SiGeN2O [Cc, no. 9] by GGA-PBE → mean interatomic distance between germanium and its 4 nearest neighbouring atoms 1.826 Å, mean interatomic distance between silicon and its 4 nearest neighbouring atoms 1.720 Å
Bi3Sb3Se4S2 [P3m1, no. 156], neutral V_Se defect (site 1 of 4), 36-atom cell by r²SCAN+D3(BJ) → mean radial shift ⟨Δr⟩ of the defect's first neighbours (negative if inward) -0.165 Å, largest host-atom relaxation distance 0.414 Å
TiO2-II, neutral V_Ti defect, 24-atom cell, O-rich by GGA-PBEsol (remark: doubtful) → formation energy 6.2 eV
GeSiO4 [C2221], Ag substituting for Si, 1 in 4 by HSE06 (remark: doubtful) → calculated largest energy gap near the Fermi level 2.265 eV
NiRu3Al4 [Im-3m, no. 229], Co_Ni defect, 1 in 4 by r²SCAN (remark: doubtful) → DOS near EF (about ±0.4 eV) 0.509 states/eV per atom
Si7C3Ge4 [R3m, no. 160] by GFN1-xTB (tight binding) → DOS near EF (about ±0.4 eV) 0.127 states/eV per atom
Ag2Cr3S6Te [P-62m] by WC → magnetic moment per atom 0.2 μB/atom
(11-20)-oriented PbCdSSe surface [P3m1, no. 156], 8.1 Å film by rVV10 → CBM depth below vacuum 4.1 eV